First-principles data

With r2SCAN+U, we obtain for spinel CdCr₂O₄ (space group Fd3̄m) (calculated at 600 K) a phonon thermal conductivity (κph) of 9.9 W/(m·K), a κ_lat without phonon-isotope scattering of 10 W/(m·K), a lattice thermal conductivity at a crystallite size of 100 nm of 7.0 W/(m·K), a phonon thermal diffusivity of 3.0 mm²/s, a volumetric specific heat at constant volume of 3.33 MJ/(m³ K) and an anharmonic linewidth/frequency (heat-capacity-weighted, %) of 1.6.
Calculations on Ca₂GaAlO₅ (space group Ima2) (calculated at 300 K) with r2SCAN meta-GGA yield a phonon thermal conductivity along the a axis of 5.5 W/(m·K), a b-axis lattice thermal conductivity of 5.2 W/(m·K) and a κph ∥ c of 5.8 W/(m·K).
Calculations on SrCaSn₂O₆ (space group Pmc2₁) (calculated at 300 K) with r2SCAN meta-GGA yield a phonon thermal conductivity along the a axis of 4.9 W/(m·K), a b-axis lattice thermal conductivity of 4.9 W/(m·K) and a κph ∥ c of 5.0 W/(m·K).
With r2SCAN+rVV10, we obtain for Sr2MnHfSe5 (space group Cmc21) (at 600 K) a phonon thermal conductivity along the a axis of 0.97 W/(m·K), a b-axis lattice thermal conductivity of 0.50 W/(m·K) and a κph ∥ c of 0.43 W/(m·K).